First-principles data

rev-vdW-DF2 predicts that yttrium iodide in #162 (with the lattice vectors of BiI$_3$) has a calculated direct gap E$_g$,dir of 2.809 eV.